Crystal & System & Method & Remark & Reaction enthalpy at 298 K [eV] \\
\hline
reaction Mo(acac)3(g) + 9/2 CH3CH2OH(g) → Mo(s) + 21/2 CH3CHO(g) + 3/2 C2H4(g) & acac: acetylacetonate & ωB97M-V with measured sublimation enthalpies & this method missed its lab check & 6.04 \\
reaction Ru(Me-amd)2(CO)2(g) + 3 HCHO(g) → Ru(s) + 2 C2H4(g) + 4 HCN(g) + 5 CO(g) + 6 H2(g) & Me-amd: N,N'-dimethylacetamidinate & CCSD(T) with measured sublimation enthalpies & - & 6.87 \\
the reaction RhH(PF3)4(g) + 1/3 CH3CH2I(g) → Rh(s) + 4 PF3(g) + 1/6 I2(g) + 2/3 CH4(g) & - & ωB97M(2) with measured sublimation enthalpies & the same calculation in ωB97M-V missed its lab check & 1.74 \\